Simulation summary

crystal, space group, functional, magnetic moment [μB per atom]
Na7Lu3Ti2O12, "C2/m, no. 12", HSE06 hybrid DFT, 0.00
TiBCl, "P-3m1, no. 164", r²SCAN+rVV10, 0.00
CsHgF, "P4/nmm, no. 129", HSE06 hybrid DFT, 0.00
PbTeCl4, "I4/m, no. 87", r²SCAN+rVV10, 0.00